Computed values

1. Ta₅N₃ (P321, #150): DFT-r2SCAN average volume per atom 12.7 Å^3/atom
2. Li₁₃Mn₄(PO₄)₃P₄ (I4̄2m, #121): DFT-HSE06 maximum on-site magnetic moment 4.22 Bohr magnetons, μ_0M 0.00 T, FM stabilisation energy against the most favourable competing order -336 meV per magnetic atom
3. Ag₂Ta₂Se₅ (P2₁/m, #11): r2SCAN+rVV10 ΔH_f -0.64 eV/atom
4. Mg2V3S5 (C2/m): DFT-r2SCAN min. optical phonon freq. (Γ point) 87 cm⁻¹
5. In₁₂P₁₀S₃ (R3, #146): r2SCAN+rVV10 total magnetic moment per atom 0.00 μB/atom
6. Au₂GeMoO₆ (P2₁/m, #11): DFT-r2SCAN D_calc 7.00 g/cc, energy relative to competing phases 107 meV per atom, atomisation energy per atom 4.63 eV/atom
7. RuTaO₅ (Pbam, #55): DFT-r2SCAN D_calc 7.14 g/cc, energy relative to competing phases 99 meV per atom, atomisation energy per atom 6.03 eV/atom
8. thallium antimonide (TlSb) (P2₁/c, #14): r2SCAN+rVV10 D_calc 8.45 g/cc, atomisation energy per atom 2.55 eV/atom, density of states at the Fermi level 0.152 per eV per atom